First-principles data

Calculations on a SrTiO3-based perovskite alloy with 4 Ba on the Sr sublattice and 4 Zr on the Ti sublattice per 8 formula units (one quasirandom arrangement, vanishing stress tensor, sp. gr. P1, pseudocubic directions labeled so that a ≤ b ≤ c) with LDA (remark: not checked against measurements; the cell is polar, so this may be a frozen ferroelectric's response; omits the quantum motion that keeps real SrTiO3 non-polar; includes local shifts around the defects) yield a P_ion (formal charges) of 12.5 μC/cm2.

Calculations on Ruddlesden-Popper Sr5Ti4O13 with 2 K for Sr and 2 Ta for Ti in 2 formula units (lowest arrangement found, stress-free, space group C2, the ideal Ruddlesden-Popper cell's axes a ≤ b) with PBEsol (remark: not checked against measurements; the cell is polar, so this may be a frozen ferroelectric's response; includes local shifts around the defects) yield a P_ion (formal charges) of 3.4 μC/cm2.

With LDA, we obtain for KNbO3 with the perovskite structure (film orientation: (111), biaxial strain: 0%, SG: R3m, axes: pseudocubic, a ≤ b ≤ c) (remark: not checked against measurements; functionals give different space groups; the cell is polar, so this may be a frozen ferroelectric's response) a P_ion (formal charges) of 19.7 μC/cm2.

With LDA, we obtain for (V, N) co-doped rutile TiO2 with 1 V replacing Ti and 1 N replacing O in 16 formula units (most stable of the configurations tested, unstressed, monoclinic Cm, axes as in ideal rutile with a ≤ b) (remark: not checked against measurements; the cell is polar, so this may be a frozen ferroelectric's response; undoped rutile TiO2 comes out much too soft; includes local shifts around the defects) a P_ion (formal charges) of 11.5 μC/cm2.

With LDA, we obtain for perovskite SrZrO3 with 2 N substituting for O and 1 O vacancy per 8 formula units (most favorable arrangement found, cell and ions relaxed, space group P1, referred to pseudo-cubic axes a ≤ b ≤ c) (remark: not checked against measurements; the cell is polar, so this may be a frozen ferroelectric's response; includes local shifts around the defects) a P_ion (formal charges) of 4.5 μC/cm2.

With PBEsol, we obtain for Pb-doped SrTiO3 perovskite (1 Pb replacing Sr per 8 f.u.) (stress-free, space group R3, pseudocubic axes a ≤ b ≤ c) (remark: not checked against measurements; the cell is polar, so this may be a frozen ferroelectric's response; omits the quantum motion that keeps real SrTiO3 non-polar; includes local shifts around the defects) a P_ion (formal charges) of 17.8 μC/cm2.

Calculations on perovskite SrZrO3 with 1 Na for Sr and 1 F for O in 8 formula units (lowest arrangement found, stress-free, space group Pm, pseudocubic axes a ≤ b ≤ c) with PBEsol (remark: not checked against measurements; the cell is polar, so this may be a frozen ferroelectric's response; includes local shifts around the defects) yield a P_ion (formal charges) of 3.2 μC/cm2.

Calculations on the Ruddlesden-Popper phase Ca4Zr3O10 ((001) film at +2% biaxial strain, space group Pc, the ideal Ruddlesden-Popper cell's axes a ≤ b) with LDA (remark: not checked against measurements; the Ruddlesden-Popper cell can't hold tilts that may lower it) yield a P_ion (formal charges) of 23.8 μC/cm2.